According to r2SCAN, TaRu5Si4 (space group P4/mmm) (at 2 GPa) has a lowest ω_opt(Γ) (< 0 if imaginary) of 27.39 cm-1.